Simulation summary

r2SCAN+rVV10 run on CuMnOF2 (C2) finished: largest atom-resolved magnetic moment = 3.96 μ_B, saturation magnetic polarisation Js = 0.75 T, ferromagnetic stabilization energy relative to the lowest competing magnetic order = 25 meV per magnetic atom